[transition-state theory on PBEsol with r2SCAN+rVV10's prefactor] lone Ni adatom at a step of Ir(100) whose edge runs along a close-packed row (remark: the same calculation in r2SCAN+rVV10 missed its lab check on barriers; functionals disagree on its spin; the prefactor is assumed, and may be tenfold off): step-down rate per path via exchange with a step-edge atom at 25 °C = 1.1e-17 s⁻¹, step-down rate per path via exchange with a step-edge atom at 100 °C = 9.7e-12 s⁻¹, step-down rate per path via exchange with a step-edge atom at 250 °C = 5.6e-05 s⁻¹, step-down rate per path via exchange with a step-edge atom at 400 °C = 0.32 s⁻¹
[transition-state theory on PBEsol with r2SCAN+rVV10's prefactor] isolated Sb adatom at the A-type step (square microfacet) of Zn(0001) (remark: the same calculation in r2SCAN+rVV10 missed its lab check on barriers; only a scale, as the barrier is under 3 kT): step-down rate per path via exchange with a step-edge atom at 25 °C = 1.7e+11 s⁻¹, step-down rate per path via exchange with a step-edge atom at 100 °C = 2.8e+11 s⁻¹, step-down rate per path via exchange with a step-edge atom at 250 °C = 5.1e+11 s⁻¹, step-down rate per path via exchange with a step-edge atom at 400 °C = 7e+11 s⁻¹
[transition-state theory on RPBE with PBEsol's prefactor] individual Bi adatom at the Pt(111) B-step with triangular microfacets (remark: the same calculation in r2SCAN+rVV10 missed its lab check on barriers; the program warned about an electronic state; the prefactor is assumed, and may be tenfold off): step-down rate per path via exchange with a step-edge atom at 25 °C = 8.2 s⁻¹, step-down rate per path via exchange with a step-edge atom at 100 °C = 1500 s⁻¹, step-down rate per path via exchange with a step-edge atom at 250 °C = 600000 s⁻¹, step-down rate per path via exchange with a step-edge atom at 400 °C = 1.6e+07 s⁻¹
[transition-state theory on r2SCAN+rVV10] isolated Sb adatom at the A-type step (square microfacet) of Re(0001) (remark: this method missed its lab check on barriers; the prefactor is assumed, and may be tenfold off): step-down rate per path via exchange with a step-edge atom at 25 °C = 3.2 s⁻¹, step-down rate per path via exchange with a step-edge atom at 100 °C = 700 s⁻¹, step-down rate per path via exchange with a step-edge atom at 250 °C = 320000 s⁻¹, step-down rate per path via exchange with a step-edge atom at 400 °C = 9.4e+06 s⁻¹
[transition-state theory on PBEsol] lone W adatom at a step of V(110) whose edge runs along a close-packed row (remark: the same calculation in r2SCAN+rVV10 missed its lab check on barriers; the adatom is metastable, as it's lower once it enters or rearranges the surface; the prefactor is assumed, and may be tenfold off): step-down rate per path via exchange with a step-edge atom at 25 °C = 1.4e+10 s⁻¹, step-down rate per path via exchange with a step-edge atom at 100 °C = 3.7e+10 s⁻¹
[transition-state theory on PBEsol] lone Cu adatom at a step of Pd(100) whose edge runs along a close-packed row (remark: the same calculation in r2SCAN+rVV10 missed its lab check on barriers; the prefactor is assumed, and may be tenfold off): step-down rate per path via exchange with a step-edge atom at 25 °C = 0.088 s⁻¹, step-down rate per path via exchange with a step-edge atom at 100 °C = 48 s⁻¹, step-down rate per path via exchange with a step-edge atom at 250 °C = 64000 s⁻¹, step-down rate per path via exchange with a step-edge atom at 400 °C = 3.5e+06 s⁻¹
[transition-state theory on RPBE with r2SCAN+rVV10's prefactor] single Al adatom at a B-type step on Al(111) with 50% Ta in the edge row, at every other site (remark: the same calculation in r2SCAN+rVV10 missed its lab check on barriers; the added element's arrangement is assumed; the prefactor is assumed, and may be tenfold off; only a scale, as the barrier is under 3 kT): step-down rate per path via exchange with a step-edge atom at 250 °C = 1.7e+11 s⁻¹, step-down rate per path via exchange with a step-edge atom at 400 °C = 3.2e+11 s⁻¹
[transition-state theory on RPBE with PBEsol's prefactor] a single Zn adatom at a B step (with a triangular microfacet) of Rh(111) (remark: the same calculation in r2SCAN+rVV10 missed its lab check on barriers; the prefactor is assumed, and may be tenfold off): step-down rate per path via exchange with a step-edge atom at 25 °C = 60 s⁻¹, step-down rate per path via exchange with a step-edge atom at 100 °C = 7800 s⁻¹, step-down rate per path via exchange with a step-edge atom at 250 °C = 2e+06 s⁻¹, step-down rate per path via exchange with a step-edge atom at 400 °C = 4.3e+07 s⁻¹
[transition-state theory on r2SCAN+rVV10 with PBEsol's prefactor] individual Ti adatom at the Ru(0001) B-step with triangular microfacets (remark: this method missed its lab check on barriers; the program warned about an electronic state; the slab's magnetism may be an artefact; the prefactor is assumed, and may be tenfold off): step-down rate per path via exchange with a step-edge atom at 25 °C = 340 s⁻¹, step-down rate per path via exchange with a step-edge atom at 100 °C = 35000 s⁻¹, step-down rate per path via exchange with a step-edge atom at 250 °C = 7.1e+06 s⁻¹, step-down rate per path via exchange with a step-edge atom at 400 °C = 1.4e+08 s⁻¹
[transition-state theory on PBEsol with r2SCAN+rVV10's prefactor] lone Sb adatom at a step of Au(100) whose edge runs along a close-packed row (remark: the same calculation in r2SCAN+rVV10 missed its lab check on barriers; the prefactor is assumed, and may be tenfold off): step-down rate per path via exchange with a step-edge atom at 25 °C = 7.8e-05 s⁻¹, step-down rate per path via exchange with a step-edge atom at 100 °C = 0.16 s⁻¹, step-down rate per path via exchange with a step-edge atom at 250 °C = 930 s⁻¹, step-down rate per path via exchange with a step-edge atom at 400 °C = 110000 s⁻¹